crystal  symmetry  theory  ΔEf [eV per atom]
ZrMnAs  Pnma, #62  r2SCAN  -0.87
Nb6AlSb  Pm-3, #200  r2SCAN  -0.29
Cs6HgCl8  R-3, #148  r2SCAN+rVV10  -2.02
Na3BiCr2S6  C2/m, #12  r2SCAN  -1.09
LaAg3F12  R-3c  r2SCAN  -1.96
CsK3ZnSb2  P63/mmc  r2SCAN+rVV10  -0.57
Au5ZnBi  P4/mmm, #123  r2SCAN  -0.02
LaSbOSe2  P4/nmm  r2SCAN+rVV10  -1.88
C2H3N5O2  P212121  r2SCAN+rVV10  0.04
Y2Pd4ZnSi3  P-4m2, #115  r2SCAN  -0.89
W2Cr4Al3C3  C2/c, #15  r2SCAN  -0.09
C4H18Cl6Hg3N2O2S2  P-1  r2SCAN+rVV10  -0.57
HfNiRh4Zn2  P4/mmm, #123  r2SCAN  -0.56
Ag2PdCr2O6  C2/m, #12  r2SCAN+U  -1.32
Cs2RbAsO4  Imm2, #44  r2SCAN  -1.82
Ti6Si2P  P-62m, #189  r2SCAN  -0.90